Calculations on Ba<sub>2</sub>AgZn<sub>3</sub>Sb<sub>4</sub> in P-4m2 with GGA-PBEsol yield a heat of formation of -0.50 eV/atom.
Calculations on Sc5Ru4Pt in P4/mmm with LDA (remark: doubtful: it includes the strain energy of another functional's geometry) yield a heat of formation of -0.72 eV/atom.
Calculations on VIrCuGa in F-43m with PET-OMat-S (machine-learned potential) yield a heat of formation of -0.28 eV/atom.
With PET-OMAD-S+D3(BJ) (machine-learned potential), we obtain for BaSeS in Cc a heat of formation of -1.49 eV/atom.
With MACE-MPA-0 (machine-learned potential), we obtain for Eu<sub>2</sub>Ca<sub>4</sub>Sn<sub>3</sub>Pb<sub>5</sub> in C2 a heat of formation of -0.45 eV/atom.
With r²SCAN+SOC, we obtain for YPt<sub>2</sub>In in P2<sub>1</sub>/m (remark: doubtful: it includes the strain energy of another functional's geometry) a heat of formation of -1.00 eV/atom.
With MACE-MPA-0 (machine-learned potential), we obtain for Al3Ga2P5 in Imm2 a heat of formation of -0.55 eV/atom.
Calculations on InSn<sub>2</sub>Te<sub>3</sub> in P-3m1 with LDA (remark: doubtful: it includes the strain energy of another functional's geometry) yield a heat of formation of -0.24 eV/atom.
Calculations on Ge8S3Se3Te2 in Cm with LDA (remark: doubtful: it includes the strain energy of another functional's geometry) yield a heat of formation of -0.19 eV/atom.
Calculations on LaZn<sub>2</sub>GaAl in Imm2 with mBEEF (remark: doubtful: it includes the strain energy of another functional's geometry) yield a heat of formation of -0.53 eV/atom.
Calculations on Zr2VCo2Cu in C2/m with optB88-vdW yield a heat of formation of -0.24 eV/atom.
Calculations on Sr<sub>4</sub>Cu<sub>4</sub>Sb<sub>3</sub>As in I4mm with SevenNet-l3i5 (machine-learned potential) yield a heat of formation of -0.66 eV/atom.